First-principles data

With PBEsol, we obtain for rhombohedral AgGaOTe [R3m] a density of states within about 0.2 eV of the Fermi level of 0.307 states/eV per atom.

With LDA, we obtain for rhombohedral AlBN2 [R3m] (+1% [0001] uniaxial strain) an energy relative to the unstrained cell of 1.625 meV/atom and a uniaxial stress, positive in tension of 6.542 GPa.